{"compound": "zinc-blende ZnS", "space_group": "F-43m", "system": "Cd at the Zn position (Cd_Zn), under the most favourable growth conditions for the dopant, Δμ_Cd = -1.62 eV and Δμ_Zn = -1.97 eV relative to the elemental phases", "method": "r2SCAN with HSE06 band edges", "remark": "not checked against measurements", "defect formation energy ΔHD,q (q = 0, EF = EV) [eV]": 0.17, "formation energy for EF in the middle of the band gap [eV]": 0.17}
{"compound": "Cu2O", "space_group": "Pn-3m", "system": "N in an interstitial position (N_i), under the most favourable growth conditions for the dopant, Δμ_N = -1.03 eV relative to the elemental phase", "method": "r2SCAN with HSE06 band edges", "remark": "a lower state may be missing; the defect may not keep this charge in a larger cell; not checked against measurements", "defect formation energy ΔHD,q (q = +2, EF = EV) [eV]": 3.95}
{"compound": "Al8SbAs7", "space_group": "F-43m", "system": "K in an interstitial position (K_i), ordered alloy, at the chemical-potential limit that minimizes the defect formation energy, μ_K = -0.95 eV referenced to the element", "method": "r2SCAN with HSE06 band edges", "remark": "a lower state may be missing; not checked against measurements", "defect formation energy ΔHD,q (q = +1, EF = EV) [eV]": 2.45, "formation energy for EF in the middle of the band gap [eV]": 3.27}
{"compound": "Si2CN4", "space_group": "Aea2", "system": "H at the N position (H_N), at the 8b position with 1 carbon neighbors averaging 1.21 Å away, atoms exchanged with the elements in their pure form", "method": "HSE06 hybrid DFT", "remark": "not checked against measurements", "defect formation energy ΔHD,q (q = +2, EF = EV) [eV]": -0.08, "defect formation energy ΔHD,q (q = -3, EF = EV) [eV]": 17.10}
{"compound": "MgZnO2", "space_group": "Pmc2_1", "system": "P at the Zn position (P_Zn), atomically ordered alloy, growth limit most favourable to defect formation, phosphorus and zinc chemical potentials of -1.41 and 0 eV, respectively, measured from the elements", "method": "r2SCAN with HSE06 band edges", "remark": "the host itself is unstable; the chemical potentials are unsure; not checked against measurements", "defect formation energy ΔHD,q (q = +1, EF = EV) [eV]": 0.71}
{"compound": "Ga3AlP4", "space_group": "P-43m", "system": "Zn at the Ga position (Zn_Ga), atomically ordered alloy, growth limit most favourable to defect formation, zinc and gallium chemical potentials of -0.2 and -0.65 eV, respectively, measured from the elements", "method": "r2SCAN with HSE06 band edges", "remark": "not checked against measurements", "defect formation energy ΔHD,q (q = -1, EF = EV) [eV]": 1.09, "formation energy for EF in the middle of the band gap [eV]": -0.05}
{"compound": "rutile GeO2", "system": "Pd in an interstitial position (Pd_i), chemical potentials referenced to the elemental phases", "method": "HSE06 hybrid DFT", "remark": "a lower state may be missing; a hybrid suits this metal reservoir poorly; not checked against measurements", "defect formation energy ΔHD,q (q = 0, EF = EV) [eV]": 7.41}
{"compound": "cubic La2O3", "space_group": "Ia-3", "system": "Pb at the La position (Pb_La), 8a site, 6-fold coordinated by O, average neighbour distance 2.45 Å, at the chemical potentials giving the lowest formation energy, μ_Pb = -1.49 eV and μ_La = -7.53 eV referenced to the elements", "method": "r2SCAN with HSE06 band edges", "remark": "not checked against measurements", "defect formation energy ΔHD,q (q = +1, EF = EV) [eV]": -1.08, "defect formation energy ΔHD,q (q = 0, EF = EV) [eV]": 1.21, "defect formation energy ΔHD,q (q = -1, EF = EV) [eV]": 2.96, "defect formation energy ΔHD,q (q = -2, EF = EV) [eV]": 7.46, "defect formation energy ΔHD,q (q = -3, EF = EV) [eV]": 12.05, "formation energy for EF in the middle of the band gap [eV]": 0.50}
{"compound": "wurtzite BeO", "space_group": "P6_3mc", "system": "Pd in an interstitial position (Pd_i), chemical potentials referenced to the elemental phases", "method": "HSE06 hybrid DFT", "remark": "a lower state may be missing; a hybrid suits this metal reservoir poorly; not checked against measurements", "defect formation energy ΔHD,q (q = 0, EF = EV) [eV]": 10.31, "defect formation energy ΔHD,q (q = -2, EF = EV) [eV]": 25.05, "defect formation energy ΔHD,q (q = -4, EF = EV) [eV]": 43.07}
{"compound": "zeta-Nb2O5", "system": "Rh at the Nb position (Rh_Nb), under the most favourable growth conditions for the dopant, Δμ_Rh = -0.74 eV and Δμ_Nb = -7.36 eV relative to the elemental phases", "method": "r2SCAN with HSE06 band edges", "remark": "not checked against measurements", "defect formation energy ΔHD,q (q = +2, EF = EV) [eV]": -0.17, "defect formation energy ΔHD,q (q = +1, EF = EV) [eV]": 0.58, "defect formation energy ΔHD,q (q = 0, EF = EV) [eV]": 2.02, "defect formation energy ΔHD,q (q = -1, EF = EV) [eV]": 4.03, "defect formation energy ΔHD,q (q = -2, EF = EV) [eV]": 6.18, "formation energy for EF in the middle of the band gap [eV]": 2.00}
{"compound": "MgZn3Se4", "space_group": "P-43m", "system": "Ni on Mg's site, an ordered alloy, in the growth that favours it most, with chemical potentials relative to the elements of -0.33 eV for Ni and -2.55 eV for Mg", "method": "r2SCAN with HSE06 band edges", "remark": "not checked against measurements", "defect formation energy ΔHD,q (q = +1, EF = EV) [eV]": -0.07, "defect formation energy ΔHD,q (q = 0, EF = EV) [eV]": 0.42, "defect formation energy ΔHD,q (q = -1, EF = EV) [eV]": 2.46, "defect formation energy ΔHD,q (q = -2, EF = EV) [eV]": 5.87, "formation energy for EF in the middle of the band gap [eV]": 0.42}
{"compound": "ordered inverse spinel Zn2SnO4", "space_group": "P4_122", "system": "W at the Zn position (W_Zn), 4a site, 6-fold coordinated by O, average neighbour distance 2.13 Å, at the chemical potentials giving the lowest formation energy, μ_W = -1.16 eV and μ_Zn = -0.48 eV referenced to the elements", "method": "r2SCAN with HSE06 band edges", "remark": "a lower state may be missing; an unsure finite-size correction; not checked against measurements", "defect formation energy ΔHD,q (q = +4, EF = EV) [eV]": -7.06, "defect formation energy ΔHD,q (q = +3, EF = EV) [eV]": -5.74, "formation energy for EF in the middle of the band gap [eV]": -0.84}